Computed values

B3LYP-D4/C-PCM with 12 explicit outer waters predicts that aqueous [V(H2PO4)(OH)(H2O)4]⁺ (octahedral, triplet, ligand bound by 1 phosphoryl O, protonated at phosphoryl O ×2; ligand, in any protonation state: phosphate) has an average bond distance between V and the phosphoryl O of the ligand of 1.974 Å, an average V–OH bond length of 1.891 Å, an average V–O distance to the coordinated water molecules of 2.090 Å, a number of H-bonds donated by the solute to the outer waters of 10 and a number of HOH···solute hydrogen bonds from the outer waters of 6.